gas-phase dissociative ionization e⁻ + CaMe → Ca + CH3⁺ + 2 e⁻ by B2GP-PLYP-D3(BJ)//ωB97X-D3(BJ) (remark: not checked against measurements) -> thermochemical threshold at 0 K 11.14 eV
the gas-phase dissociative ionization e⁻ + SnH2Br2 → SnH2Br⁺ + Br + 2 e⁻ by CCSD(T)//ωB97X-D3(BJ) (remark: not checked against measurements) -> thermochemical threshold at 0 K 11.03 eV
uncharged aqueous species [Si(C2H4NO2)2(OH)2], octahedral, singlet, ligand bound by 2 amine N and 2 carboxyl O; ligand, in any protonation state: glycinate by B3LYP-D4/C-PCM with no outer waters -> largest harmonic vibrational wave number ν̃ 3827 1/cm
the gas-phase dissociative ionization e⁻ + ScCl3(C2H4) → ScCl3⁺ + C2H4 + 2 e⁻ by PBE0-D3(BJ)//ωB97X-D3(BJ) (remark: not checked against measurements) -> thermochemical threshold at 0 K 11.56 eV
In-Ga-Zn oxide (amorphous, 4:1:1 metal atomic ratio), In atom (bonded to 5 O; 3.29 Å from the defect) at an O vacancy holding one H (charge +1; as H on metal; the missing O was bonded to 2 In and 1 Ga; nearest metals In at 2.0 Å, In at 2.2 Å, Ga at 2.9 Å, In at 3.3 Å and In at 3.9 Å) by DFT-r2SCAN (remark: not checked against measurements; a learned potential made the glass; includes a lasting rearrangement of the glass; without the cell's charged background, about 0.2 eV higher per unit of positive charge; with the core hole its sign may differ) -> ΔEB(In 1s, initial state) with respect to the pristine-film In average -0.16 eV, initial-state ΔBE(In 1s) vs. the same atom without the defect -0.01 eV
low-density a-InGaZnO4 model with ρ = 5.24 g·cm⁻³, H atom (neighbours Zn at 1.54 Å (which has 3 O); nearest O at 2.44 and 2.61 Å) at an O vacancy holding one H (charge -1; as H on metal; the missing O was bonded to 2 In and 2 Zn; nearest metals In at 1.7 Å, Zn at 1.8 Å, In at 2.1 Å, Zn at 2.3 Å and Ga at 3.4 Å) by LAK on r2SCAN geometries (remark: such values missed their lab check, which had only other elements; a learned potential made the glass; it may ionize in a larger cell; metals trap two of the electrons, and in HSE06 such forms are almost never as stable as charge +1) -> ²H QCC (C_Q) 0.075 MHz, EFG asymmetry parameter η 0.04
HCl adsorbed on amorphous Si3N4 with 4.3 F and 4.3 NH per nm², coverage 0.86 per nm², intact by r2SCAN+rVV10 (remark: one small patch, and a learned potential made the glass; the surface is metastable, as it has a lower form) -> energy cost of deforming the surface to its adsorbed geometry 0.07 eV, adsorbate deformation energy 0.09 eV, interaction energy between the distorted adsorbate and distorted surface -0.64 eV, nonlocal dispersion contribution to the adsorption energy -0.13 eV, zero-point energy change upon adsorption (ΔZPE) 0.05 eV, maximum adsorbate vibrational wavenumber (harmonic approximation) 1944 1/cm
amorphous In-Ga-Zn oxide (In:Ga:Zn = 3:1:1), O atom (bonded to 3 In and 1 Zn; 2.89 Å from the defect) at interstitial H (charge -1; as H on metal; nearest metals Zn at 1.7 Å, In at 1.9 Å, Zn at 2.5 Å, Ga at 3.0 Å and In at 3.1 Å) by DFT-r2SCAN (remark: not checked against measurements; a learned potential made the glass; usually not the lowest form at this charge; without the cell's charged background, about 0.2 eV higher per unit of positive charge; with the core hole its sign may differ) -> ΔEB(O 1s, initial state) with respect to the pristine-film O average 0.30 eV, initial-state ΔBE(O 1s) vs. the same atom without the defect -0.06 eV